Computed values

We ran B3LYP-D4/C-PCM on the transition state of the first step in aqueous-phase Zr-O cleavage of the ZrO$_{2}$ model compound Zr(OH)$_{3}$-OZr(OH)$_{3}$ by F⁻ (3 further explicit waters, etchant at 1 mol/L, a path on which the metal first binds the new group; at this point: Zr-F forms) and found that its entering group–reaction centre–leaving group angle is 89 °.